DFT results

compound  case  theory  remark  Bader charge of the reacting N atom at the transition state [e]  Bader charge of the reacting H atom at the transition state [e]  Bader charge of the reacting Ru atom at the transition state [e]  Bader charge of the reacting C atom at the transition state [e]
amorphous Si₃N₄ with 4.3 NH₂ and 4.3 NH per 100 Å² of surface  reaction N-H* + Ru(EtCp)(dmpd) → N-Ru(dmpd)* + EtCpH (Ru(EtCp)(dmpd) = (2,4-dimethylpentadienyl)(ethylcyclopentadienyl)ruthenium) at a full inhibitor layer of acetylacetone (enol) (bound by Hacac + NH2* → C5H7O2* + NH3; 3.4 per nm²), less one molecule per cell,, in-plane cell area 1.16 nm²  r2SCAN+rVV10  a spectator ligand has slipped on or left its metal; one patch of a glass that a learned potential made; the slab has a lower form  -1.69  -0.03  0.90  -0.08